First-principles data

According to DFT-PBEsol, MgHf2Ga9 in P4/mmm has a lattice parameter along the a axis of 4.061 Å and a c lattice constant of 12.26 Å.
According to DFT-r2SCAN, a neutral native F interstitial in rhombohedral F6NiRh in R-3 (32-atom cell) has a calculated max. energy gap near EF of 0.905 eV and a calculated energy separation between the highest filled and lowest empty states of 0.151 eV.
At the TM level, a neutral Th vacancy in ThSi2 in P6/mmm (24-atom cell) (remark: doubtful) shows a density of states within about 0.4 eV of the Fermi energy of 0.609 states/eV per atom.
According to DFT-PBEsol, a neutral vacant In site in triclinic AgCu3In in P-1 (30-atom cell, from the pure elements) has an energy of formation of 1.45 eV.
According to HSE12s+SOC, a sheet of HfSeH2 in R-3m (3 layers) has a CBM effective mass of 0.58 m_e.
According to DFT-r2SCAN, Mg on the Co site in trigonal CoGeTi in P31m (1 in 9) (remark: doubtful: the cells may be in different spin or electronic states, so their differences needn't come from the stated change) has a ΔE_sub of 0.52 eV.
At the DFT-HSE06 level, K2Al2SeSTe2 in C2 shows a volume of 32.0 Å³ per atom.
At the DFT-HSE06 level, a neutral Ti antisite on the Nb site (site 3 of 3) in trigonal C2Nb3Sn2Ti in P3m1 (32-atom cell, from the pure elements) (remark: doubtful: it includes the strain energy of another functional's geometry) shows an energy of formation of -0.47 eV.
At the DFT-HSE06 level, the (001) orthorhombic Pt2Ta surface in Immm (12.7 Å film) shows a work function of 5.30 eV.
According to PET-OMAD-S (machine-learned potential), Mg5SeS3Te in Cm has a GH of 42.77 GPa, a Hill-averaged Young's modulus of 104.9 GPa, a maximum phonon frequency at Γ (simulation cell) of 320.4 cm⁻¹, a ΔH_mix relative to Mg5Se4Te (I4/m) and Mg5S4Te (I4/m) of 4.139 meV/atom, a Hill-averaged Poisson ratio of 0.227 and a speed of sound (longitudinal, polycrystalline) of 5.813 km s⁻¹.
According to OFR2, Ga substituting for In in AgInSe2 in R-3m (1 in 7) (remark: doubtful: it includes the strain energy of another functional's geometry) has a ΔE_sub of 0.42 eV.
According to DFT-HSE06, a neutral vacant Hf site (site 1 of 2) in hexagonal AuC2Hf4Zn in P-6m2 (32-atom cell, from the pure elements) (remark: doubtful: it includes the strain energy of another functional's geometry) has an energy of formation of 5.14 eV.